{"formula": "Pa2CuAu3", "sg": "No. 69", "case": "neutral vacant Cu site", "xc": "r²SCAN", "change in net spin moment caused by a single vacancy [μ_B]": 0.06}
{"formula": "TiMn2Co4Sb3", "sg": "No. 119", "case": "neutral vacant Co site", "xc": "r²SCAN", "change in net spin moment caused by a single vacancy [μ_B]": -2.91}
{"formula": "Ti25Pd27Sn26", "sg": "No. 146", "case": "neutral vacant Sn site", "xc": "r²SCAN", "change in net spin moment caused by a single vacancy [μ_B]": 0.51}
{"formula": "CePt8", "sg": "P-31m", "case": "neutral Pt vacancy", "xc": "r²SCAN", "change in net spin moment caused by a single vacancy [μ_B]": 0.00}
{"formula": "PaTaC2", "sg": "No. 62", "case": "neutral vacant C site", "xc": "r²SCAN", "change in net spin moment caused by a single vacancy [μ_B]": 0.00}
{"formula": "Cu2W4O11Te2", "sg": "No. 71", "case": "neutral vacant O site", "xc": "r²SCAN", "change in net spin moment caused by a single vacancy [μ_B]": 0.00}
{"formula": "Ni5PdAl2", "sg": "No. 123", "case": "neutral vacant Al site", "xc": "r²SCAN", "change in net spin moment caused by a single vacancy [μ_B]": 1.41}
{"formula": "Sr4LaBiSe4", "sg": "I4/m", "case": "neutral Se vacancy", "xc": "r²SCAN", "change in net spin moment caused by a single vacancy [μ_B]": 0.00}
{"formula": "Bi3PdGe2O11", "sg": "No. 48", "case": "neutral vacant O site", "xc": "r²SCAN", "change in net spin moment caused by a single vacancy [μ_B]": 1.41}
{"formula": "ordered Sn0.5Ge0.5I2", "sg": "No. 10", "case": "neutral vacant Sn site", "xc": "r²SCAN", "change in net spin moment caused by a single vacancy [μ_B]": 0.00}
{"formula": "ScTi2Ni4Pd5", "sg": "P4/mmm", "case": "neutral Ti vacancy", "xc": "r²SCAN", "change in net spin moment caused by a single vacancy [μ_B]": 2.18}
{"formula": "UZr2C3", "sg": "No. 164", "case": "neutral vacant C site", "xc": "r²SCAN", "change in net spin moment caused by a single vacancy [μ_B]": 0.17}
{"formula": "SmMnSb2", "sg": "No. 129", "case": "neutral vacant Mn site", "xc": "r²SCAN", "remark": "4f moments left out", "change in net spin moment caused by a single vacancy [μ_B]": 3.93}
{"formula": "Ba2PbHfO6", "sg": "No. 148", "case": "neutral vacant O site", "xc": "r²SCAN", "change in net spin moment caused by a single vacancy [μ_B]": 0.00}
{"formula": "Yb2Si5N8", "sg": "No. 9", "case": "neutral vacant N site", "xc": "r²SCAN", "change in net spin moment caused by a single vacancy [μ_B]": 0.02}
{"formula": "Ba4Sc7HfZr4AsS23", "sg": "No. 1", "case": "neutral vacant S site", "xc": "r2SCAN+rVV10", "change in net spin moment caused by a single vacancy [μ_B]": 0.00}
{"formula": "SrSi6N8", "sg": "Pmn21", "case": "neutral Si vacancy", "xc": "r²SCAN", "change in net spin moment caused by a single vacancy [μ_B]": 0.00}
{"formula": "Ba5In3HfTa3O18", "sg": "No. 11", "case": "neutral vacant In site", "xc": "r²SCAN", "change in net spin moment caused by a single vacancy [μ_B]": 1}
{"formula": "C15 LaPt2", "case": "neutral vacant La site", "xc": "r²SCAN", "change in net spin moment caused by a single vacancy [μ_B]": 0.00}
{"formula": "II-Ni4Nb2O9", "case": "neutral vacant O site", "xc": "r2SCAN+U", "change in net spin moment caused by a single vacancy [μ_B]": 0.00}
{"formula": "CsCuWTe4", "sg": "I-4", "case": "neutral Cu vacancy", "xc": "r²SCAN", "change in net spin moment caused by a single vacancy [μ_B]": 0.00}
{"formula": "CaGa4O7", "sg": "No. 15", "case": "neutral vacant O site", "xc": "HSE06", "change in net spin moment caused by a single vacancy [μ_B]": 0.00}
{"formula": "Hf5Ta3W4C12", "sg": "C2/m", "case": "neutral C vacancy", "xc": "r²SCAN", "change in net spin moment caused by a single vacancy [μ_B]": 0.00}
{"formula": "Li2ScHfN3", "sg": "No. 11", "case": "neutral vacant N site", "xc": "r²SCAN", "change in net spin moment caused by a single vacancy [μ_B]": 0.00}